Computed values

Calculations on tetragonal ZnPt₈ (I4/mmm, No. 139) with r2SCAN yield a bulk modulus K of 258 GPa.
Calculations on C9H8O (P21/c) with r2SCAN+rVV10 yield an effective mass of holes at an angle of 2° to [101] of 5.2 mₑ, a hole effective mass along b of 7.3 mₑ and an effective mass of holes at an angle of 22° to [101̄] of 14 mₑ.
With r2SCAN, we obtain for tetragonal Al₄CuNi₃Y₂ (P4̄m2, No. 115) an interband part of Im ε(ω) at a photon energy of 0.5 eV of 93, an interband part of Im ε(ω) at a photon energy of 0.75 eV of 40, an interband part of Im ε(ω) at a photon energy of 1 eV of 23, an interband part of Im ε(ω) at a photon energy of 1.25 eV of 17, an interband part of Im ε(ω) at a photon energy of 1.5 eV of 15 and an interband part of Im ε(ω) at a photon energy of 2 eV of 12.
Calculations on tetragonal CrV₇ (I4/mmm, No. 139) with r2SCAN yield a free-carrier plasma energy without interband screening of 6.14 eV, a smallest principal Drude plasma energy ħω_p of 5.38 eV, a ħω of the lowest plasmon of 7.00 eV, a solar absorptance of an opaque sample of 36 %, a fraction of daylight transmitted by a 10-nm-thick film of 17 % and a spectral width of the hyperbolic regime of 0.00 eV.
With r2SCAN, we obtain for ZrS (P63/mmc) a L* of 77, an a* of 0.00, a CIE b* of 2 and a CIE 1976 a,b chroma of 2.
With r2SCAN+rVV10, we obtain for trigonal TaInNaCl₆ (P3̄1c, No. 163) a shortest Ta–Cl bond length of 2.42 Å, a shortest Na–Cl bond length of 2.76 Å and a shortest In–Cl bond length of 3.09 Å.
Calculations on CaCrC (P4/nmm) with r2SCAN+rVV10 yield a zz component of the Ca electric-field-gradient tensor in its principal axis system of -2.50 ×10²¹ V/m², an asymmetry parameter η of the Ca EFG tensor of 0.00, a magnitude of CQ(Ca) of 2.46 MHz, a highest ν_NQR(Ca) of 0.528 MHz, a zz component of the Cr electric-field-gradient tensor in its principal axis system of 0.86 ×10²¹ V/m² and an asymmetry parameter η of the Cr EFG tensor of 0.00.
Calculations on orthorhombic cadmium telluride (Pbca, No. 61) with r2SCAN+rVV10 yield a zz component of the Cd electric-field-gradient tensor in its principal axis system of 6.87 ×10²¹ V/m², an asymmetry parameter η of the Cd EFG tensor of 0.13, a zz component of the Te electric-field-gradient tensor in its principal axis system of -8.74 ×10²¹ V/m² and an asymmetry parameter η of the Te EFG tensor of 0.34.
Calculations on rhombohedral Au₃Pd₃Zr₂ (R32, No. 155) with r2SCAN yield an elastic stiffness constant C11 of 215 GPa, an elastic stiffness constant C12 of 130 GPa, an elastic stiffness constant C13 of 165 GPa, an elastic stiffness constant C33 of 178 GPa, an elastic stiffness constant C44 of 73.0 GPa and an elastic stiffness constant C14 of 48.0 GPa.
With r2SCAN, we obtain for tetragonal Zn₂Rh₂SrB (P4/mmm, No. 123) an E_f of -0.52 eV per atom.
Calculations on monoclinic Pt₂Ba₃Sb₄ (C2/m, No. 12) with r2SCAN+rVV10 yield a spectral reflectance R(λ) at 450 nm of 42 %, a spectral reflectance R(λ) at 550 nm of 41 %, a spectral reflectance R(λ) at 633 nm of 42 % and a spectral reflectance R(λ) at 650 nm of 43 %.
Calculations on orthorhombic PtAg₃Cl₈ (C222, No. 21) with r2SCAN+rVV10 yield a shortest Pt–Cl bond length of 2.33 Å and a shortest Ag–Cl bond length of 2.52 Å.
Calculations on monoclinic PbLiCsBr₄ (P2₁/m, No. 11) with r2SCAN+rVV10 yield a shortest Li–Br bond length of 2.42 Å, a shortest Pb–Br bond length of 2.97 Å and a shortest Cs–Br bond length of 3.43 Å.
Calculations on monoclinic AcSr₂NaO₄ (P2/m, No. 10) with r2SCAN yield a per-atom electron population of the occupied Ac(6d) states of 1.2, a normalized first moment of the occupied Ac 6d projected density of states about the VBM of -1.86 eV, a per-atom electron population of the occupied Ac(5f) states of 0.5, a normalized first moment of the occupied Ac 5f projected density of states about the VBM of -1.31 eV, a per-atom electron population of the occupied O(2p) states of 5.1 and a normalized first moment of the occupied O 2p projected density of states about the VBM of -1.29 eV.
With r2SCAN, we obtain for monoclinic AuBiO₂ (C2/m, No. 12) an elastic stiffness constant C11 of 156 GPa, an elastic stiffness constant C12 of 41.9 GPa, an elastic stiffness constant C13 of 36.9 GPa, an elastic stiffness constant C22 of 102 GPa, an elastic stiffness constant C23 of 34.2 GPa and an elastic stiffness constant C33 of 72.5 GPa.
Calculations on NbVAl6 (P4/mmm) with r2SCAN (remark: metallic, and in good metals electrons carry most of the heat) yield a K/μ of 1.19, a longitudinal sound velocity vL of 8.23 km s⁻¹, a transverse acoustic velocity of 5.18 km s⁻¹, an average sound velocity of 5.70 km s⁻¹, a characteristic Debye temperature Θ of 687 K and an amorphous limit of the lattice thermal conductivity of 1.7 W/(m K).